formula, space group, system, method, remark, result
Bi2TmO4Br, P4/mmm, "+1.5% biaxial strain in (001), no Poisson relaxation", r2SCAN meta-GGA, -, N(E) within ~0.2 eV of EF 0.656 states/eV per atom; electron spin polarization in an energy window around EF -100 %; maximum local spin moment 1.918 Bohr magnetons; energy difference ΔE with respect to the unstrained lattice 6.350 meV atom⁻¹; ⟨σ∥⟩ (tension positive) 3.768 GPa
Ni2FeSe4, C2/m, -, DFT (PBEsol), doubtful: it relaxed to a cell whose proportions differ from the given one's by over 8%, magnetic moment per atom 0.09 μB per atom
AlBAs2, P-4m2, "(001) biaxial strain, ε = -1.5%", optB88-vdW, -, calculated Eg^dir 0.830 eV
Sc2S2Te, R3m, -, rVV10, -, lowest Γ-point phonon frequency excluding acoustic modes (imaginary reported as negative) 67.15 cm⁻¹
Ba3InO, Pm-3m, -, HSE06 hybrid DFT, doubtful: it includes the strain energy of another functional's geometry, enthalpy of formation -1.29 eV per atom
β-PtO2, Pnnm, -1.5% uniaxial strain along [001], r2SCAN meta-GGA, -, energy difference ΔE with respect to the unstrained lattice 2.928 meV atom⁻¹; uniaxial stress (tension positive) -5.573 GPa
SnGe5C2, R3m, -, PET-MAD-S 1.6 (machine-learned potential), -, lowest Γ-point phonon frequency excluding acoustic modes (imaginary reported as negative) 43.87 cm⁻¹
NbFeP, F-43m, -, HSE06 hybrid DFT, -, calculated VBM–CBM gap 1.28 eV
RbKO2, C2/c, +2.25% uniaxial strain along [001], DFT (PBEsol), -, energy difference ΔE with respect to the unstrained lattice 1.016 meV atom⁻¹; uniaxial stress (tension positive) 0.748 GPa
WTa5, P-3m1, -, HSE06 hybrid DFT, -, mean atomic volume 17.7 A^3/atom
Ag3LaSi, I4mm, -, r2SCAN+SOC, -, N(E) within ~0.2 eV of EF 0.494 states/eV per atom
Ga6InAs4Sb3, Cm, -, r2SCAN meta-GGA, -, enthalpy of formation -0.32 eV per atom